First-principles data

Calculations on BAs (110) (F-43m)/BeS (110) (F-43m) with r2SCAN+rVV10 (remark: this method missed its lab check) yield a conduction offset (film less substrate) of 0.12 eV.

Calculations on BN (0001) (P6_3/mmc) on a GeO2 (110) (P4_2/mnm) substrate with r2SCAN+rVV10 yield a work of separation of 0.34 J/m², a shortest distance across of 2.63 Å and an interface dipole of -0.05 eV.